{"compound": "bare, unpassivated (110) RuAl", "system": "surface Ru atom (bonded to 6 Al and 4 Ru, and to Cl of the adsorbate; level with the adsorbate-free surface's top heavy atom; one of 4 alike) beside reacted SiMeCl3 (split into CH3Si (on Al and Ru) and 3 × Cl (on Al and Ru)), areal coverage of 1.00 per square nanometer", "method": "PBEsol ΔSCF on r²SCAN+rVV10 geometries", "remark": "its lab check passed, but had no case like this; other products may be lower", "core-level Ru 3d5/2 binding-energy shift (relative to the substrate's own line) [eV]": -0.08}